First-principles data

According to rVV10, a chlorine atom occupying a sulfur lattice site (ClS) (site 1 of 4) in monoclinic Zr3PtS4Te4 (Pm) (1 of 8 replaced) has a DOS within ~0.4 eV of EF of 0.273 states/eV per atom.